rhombohedral KNbO3 (space group R3m) | DD-r2SCANH with spin-orbit coupling | theoretical band-gap energy: 4.3 eV
LiSr2ScB4O10 (space group P2_1/c, no. 14) | hybrid DFT (HSE06) | theoretical band-gap energy: 6.8 eV
HfW2O8 (hafnium tungstate) (space group C2/c, no. 15) | r2SCAN+rVV10 | theoretical band-gap energy: 3.7 eV
Na3SnBi2 (space group Fmmm, no. 69) | r2SCAN+rVV10 | theoretical band-gap energy: 0.0 eV
ZnSb2 (space group P2_1/c, no. 14) | hybrid DFT (HSE06) | theoretical band-gap energy: 0.9 eV
MgSnO2F2 (space group Pmma, no. 51) | hybrid DFT (HSE06) | theoretical band-gap energy: 3.5 eV
GaSbO4 (gallium antimonate) (space group Cmmm, no. 65) | hybrid DFT (HSE06) | theoretical band-gap energy: 3.0 eV
Zn2Si2As3P (space group C2, no. 5) | DFT (r2SCAN) | theoretical band-gap energy: 1.4 eV
MgHfN2 (space group I41/amd) | hybrid DFT (HSE06) | theoretical band-gap energy: 1.8 eV
LaMgIO6 (space group P312, no. 149) | hybrid DFT (HSE06) | theoretical band-gap energy: 5.0 eV
NaY3Se4 (space group Pm-3m, no. 221) | hybrid DFT (HSE06) | theoretical band-gap energy: 0.0 eV
Zn3Te2S (space group Cmc2_1, no. 36) | DD-RSH-CAM with spin-orbit coupling | theoretical band-gap energy: 2.8 eV
Ba3SrO4 (space group R3m) | hybrid DFT (HSE06) | theoretical band-gap energy: 3.5 eV
Au3Cd2In (space group P-3m1, no. 164) | DFT (PBEsol) | theoretical band-gap energy: 0.0 eV
TlMg2SbO6 (space group R3) | hybrid DFT (HSE06) | theoretical band-gap energy: 2.8 eV
CaHf3S6 (space group C2/m, no. 12) | DFT (PBEsol) | theoretical band-gap energy: 0.0 eV
RbSnBi (space group C222_1, no. 20) | r2SCANh | theoretical band-gap energy: 1.6 eV
PbZnO2 (space group Pnma, no. 62) | hybrid DFT (HSE06) | theoretical band-gap energy: 2.8 eV
KCuMgSiS4 (space group Pc) | DD-RSH-CAM with spin-orbit coupling | theoretical band-gap energy: 4.4 eV
Be4Si2PN7 (space group C2, no. 5) | hybrid DFT (HSE06) | theoretical band-gap energy: 4.8 eV
Bi2Mg4O9 (space group P-3c1) | G0W0 with spin-orbit coupling | theoretical band-gap energy: 3.4 eV
CuPtCl4 (space group Pbam, no. 55) | r2SCAN+rVV10 | theoretical band-gap energy: 0.7 eV
Ag2Cr3Hf4Si3O24 (space group P1, no. 1) | hybrid DFT (HSE06) | theoretical band-gap energy: 1.7 eV
ordered GeAs1.5P0.5 (space group Pmm2, no. 25) | hybrid DFT (HSE06) | theoretical band-gap energy: 1.5 eV
Hg3FeO6 (space group P-1, no. 2) | hybrid DFT (HSE06) | theoretical band-gap energy: 2.1 eV
AgCu4CdSn2Te4Se4 (space group P-42m, no. 111) | DFT (PBEsol) | theoretical band-gap energy: 0.0 eV
P4Se3 (tetraphosphorus triselenide) (space group P2_1/m, no. 11) | hybrid DFT (HSE06) | theoretical band-gap energy: 2.6 eV
InAl2BiSb2 (space group P3m1, no. 156) | hybrid DFT (HSE06) | theoretical band-gap energy: 0.8 eV
cubic hafnium(IV) nitride (space group I-43d, no. 220) | hybrid DFT (HSE06) | theoretical band-gap energy: 1.9 eV; vs measured: band gap 1.8 eV (cubic (c-Hf3N4))
Ba2Sr3P3H (space group C2/m) | DFT (r2SCAN) | theoretical band-gap energy: 1.4 eV
ReRh3Be16Al4 (space group P-43m, no. 215) | DFT (r2SCAN) | theoretical band-gap energy: 0.0 eV
KLuMg6S8 (space group R-3m) | hybrid DFT (HSE06) | theoretical band-gap energy: 3.8 eV